Formula & Symmetry & Case & Functional & Calculated minimum direct energy gap [eV] \\
\hline
Al5As2NP2 & No. 160 & - & r²SCAN+rVV10 & 0.393 \\
HfZrS4 & P2/m & +6.75% shear strain between [010] and [100] & GW (G0W0 from PBE) & 1.714 \\
GeO8SiSn2 & No. 47 & -1.6% uniaxial deformation along [100] & HSE06@PBE & 2.852 \\
Mg4STe3 & No. 115 & - & r2SCAN meta-GGA & 2.704 \\